{"formula": "PbCdSe2", "sg": "No. 8", "xc": "DFT-HSE06", "computed minimum vertical band gap [eV]": 1.676}
{"formula": "ordered CdS0.25Se0.25Te0.5", "sg": "No. 6", "case": "at 0.5 GPa", "xc": "DFT-PBE", "computed minimum vertical band gap [eV]": 0.347}